Computed values

| Crystal | Space group | Functional | Average distance from Cu to its 12 nearest neighbors [Å] |
|---|---|---|---|
| Ti3Rh3Pt3Cu2Pd | P-1 | r2SCAN | 2.707 |